With r2SCAN molecular dynamics, we obtain for the recoil ejection of Al from the surface of O-modified Al(111) (7.3 O nm⁻² added to the bare surface) (Al launched straight out along the surface normal, E_recoil = 7.078 eV, 8×Al-Al + 2×Al-O bonds, 0.70 Å under the highest atom, A = 0.83 nm², T = 0 K, one run) an outward normal displacement of Al at t = 64.46 fs of 3.55 Å, an outward normal displacement of Al at t = 81.3 fs of 4.07 Å, an outward normal displacement of Al at t = 102.3 fs of 4.56 Å and an outward normal displacement of Al at t = 126.3 fs of 5.04 Å.